Simulation summary

Compound & Space group & System & Method & Remark & Result & measured \\
\hline
wurtzite gallium nitride & - & - & HSE06@PBE & - & calculated band gap E$_{g}$ 3.2 eV & band gap = 3.4 eV (wurtzite, at Γ) \\
hexagonal close-packed aluminum & - & (0001)-oriented surface, 11.7 Å film & PBEsol & doubtful: it includes the strain energy of another functional's geometry & surface energy γ 0.9 J/m² & Al (Fm-3m): mean surface energy = 0.98 J/m² \\
PtIr & - & thin (010)-oriented layer, about 8 Å thick, with Ag for the outermost Ir & LDA (VWN) & - & N(E) within ~0.2 eV of E$_{F}$ 1.093 states/eV per atom & - \\
AgSbBr$_{4}$ & P2/m, #10 & - & PBE0@PBE & - & calculated minimum vertical band gap 3.406 eV & - \\